DFT results

Mo6GaGe (Pm-3) was studied in DFT (r2SCAN), where its free-carrier plasma energy without interband screening equals 5.14 eV, its lowest bulk plasmon energy equals 22.53 eV, its α_s (opaque sample) equals 38 %, its T_vis of a 10 nm film equals 12 % and its average interband dielectric loss factor ε″ over the 800–2500 nm band equals 43. CaMnB₄ (#65) was studied in DFT (r2SCAN), where its free-carrier plasma energy without interband screening equals 1.57 eV, its lowest principal unscreened plasma frequency equals 1.42 eV, its lowest bulk plasmon energy equals 19.03 eV, its α_s (opaque sample) equals 54 %, its T_vis of a 10 nm film equals 22 % and its spectral width of the indefinite-permittivity range equals 0.00 eV. Within DFT (r2SCAN), Pr₃Si₂ (#127) is found to have a free-carrier plasma energy without interband screening of 2.17 eV, a lowest bulk plasmon energy of 13.35 eV, an α_s (opaque sample) of 49 %, a T_vis of a 10 nm film of 32 %, a spectral width of the indefinite-permittivity range of 0.00 eV and an average interband dielectric loss factor ε″ over the 800–2500 nm band of 33. Sc₄Rh₅Al (#123) was studied in DFT (r2SCAN), where its free-carrier plasma energy without interband screening equals 2.69 eV, its lowest principal unscreened plasma frequency equals 2.53 eV, its lowest bulk plasmon energy equals 11.38 eV, its LSPR quality factor −ε′/ε″ (λ = 633 nm) equals 0.37, its α_s (opaque sample) equals 42 % and its T_vis of a 10 nm film equals 40 %. Ca₃IrGe₃ (#63) was studied in DFT (r2SCAN), where its free-carrier plasma energy without interband screening equals 2.90 eV, its lowest principal unscreened plasma frequency equals 1.55 eV, its lowest bulk plasmon energy equals 14.94 eV, its α_s (opaque sample) equals 54 %, its T_vis of a 10 nm film equals 26 % and its spectral width of the indefinite-permittivity range equals 0.09 eV. Within DFT (r2SCAN), Mo2Co (I4/mcm) is found to have a free-carrier plasma energy without interband screening of 3.56 eV, a lowest principal unscreened plasma frequency of 3.38 eV, a lowest bulk plasmon energy of 10.33 eV, an α_s (opaque sample) of 37 %, a T_vis of a 10 nm film of 12 % and a spectral width of the indefinite-permittivity range of 0.00 eV. Within DFT (r2SCAN), YRu₂RhB (#123) is found to have a free-carrier plasma energy without interband screening of 4.66 eV, a lowest principal unscreened plasma frequency of 3.96 eV, a lowest bulk plasmon energy of 7.67 eV, an α_s (opaque sample) of 46 %, a T_vis of a 10 nm film of 28 % and a spectral width of the indefinite-permittivity range of 0.00 eV. TlTi₅Se₈ (#12) was studied in DFT (r2SCAN), where its free-carrier plasma energy without interband screening equals 1.34 eV, its lowest principal unscreened plasma frequency equals 0.60 eV, its lowest bulk plasmon energy equals 19.70 eV, its α_s (opaque sample) equals 65 %, its T_vis of a 10 nm film equals 49 % and its spectral width of the indefinite-permittivity range equals 0.00 eV.